First-principles data

We ran DFT-LDA on interstitial O in NbIrGe [Pnma] and found that its O–host binding energy for a single guest atom is 1.20 eV, its ΔV_rel(O_i) is 7.8 Å³ and its Δμ_tot of the cell upon incorporation of a single O atom is 0.00 Bohr magnetons.